Calculated properties

When Cu substituting for W in free-standing monolayer 2H-WS2 is calculated with r2SCAN+rVV10 (remark: not checked against measurements), the energy to form the neutral defect, taking Cu(fcc) and W(bcc) as reference states is 5.71 eV.
When the F_S substitution with a neighbouring V_S on the far side of free-standing 1L 2H-MoS2 is calculated with rev-vdW-DF2 (remark: not checked against measurements), the neutral formation energy from F2 gas and α-S is 2.13 eV.
When the W_Se substitution with a neighbouring V_Se on the far side of free-standing 1L 2H-WSe2 is calculated with rev-vdW-DF2 (remark: not checked against measurements), the formation energy when neutral (from bcc W and solid Se) is 8.00 eV, the formation energy at q = 0 under tungsten-rich conditions is 6.51 eV and the formation energy at q = 0 under selenium-rich conditions is 9.48 eV.
We ran HSE06 on Co substituting for Mo in free-standing monolayer 2H-MoTe2 (remark: a hybrid suits the metal reservoir poorly; not checked against measurements) and found that its formation enthalpy of the neutral defect with respect to hcp Co and bcc Mo is 2.20 eV.
When a vacancy of Se beside a vacancy of Se across the layer in free-standing monolayer 2H-MoSe2 is calculated with HSE06 (remark: not checked against measurements), the E^f[X^0] with μ_Se fixed at bulk elemental Se is 5.39 eV, the formation energy at q = 0 under molybdenum-rich conditions is 3.08 eV and the formation energy at q = 0 under selenium-rich conditions is 5.39 eV.
When Be substitutional at the In site of freestanding single-layer InSe is calculated with rev-vdW-DF2 (remark: a lower bound, as the guest's own compounds aren't counted; not checked against measurements), the formation energy E_f of the neutral defect in the In-rich limit, relative to hcp Be is 0.73 eV and the formation energy E_f of the neutral defect in the Se-rich limit, relative to hcp Be is -0.16 eV.
We ran HSE06 on H substitutional at the S site of freestanding single-layer GaS (remark: a lower bound, as the guest's own compounds aren't counted; not checked against measurements) and found that its formation energy of the neutral defect under Ga-rich conditions, with μ_H referenced to H2 gas is 1.89 eV and its formation energy of the neutral defect under S-rich conditions, with μ_H referenced to H2 gas is 3.44 eV.
We ran rev-vdW-DF2 on Ge_BV_N centre in freestanding single-layer hexagonal BN (remark: not checked against measurements) and found that its formation energy when neutral (from diamond-structure Ge, α-B and N2 gas) is 7.97 eV.